Calculated properties

HSE06 run on Sr₂GeAsSb (P-1, no. 2) finished: computed electronic band gap = 0.00 eV
rev-vdW-DF2 run on TiOCl (Pmmn), sheet, 1 layer finished: electronic DOS in a window of about ±0.2 eV centered on the Fermi energy = 0.535 states/eV per atom
r2SCAN+D3(BJ)-ATM run on CaMg₂Cu₂ (I4/mmm, no. 139), (100) surface plane, 6.2 Å thick film finished: electronic DOS in a window of about ±0.2 eV centered on the Fermi energy = 0.446 states/eV per atom
r2SCAN run on Pd8Ag, (100) film, about 8 Å thick ({110} on the underlying cubic axes), with Co for the outermost Pd finished: electron work function = 4.20 eV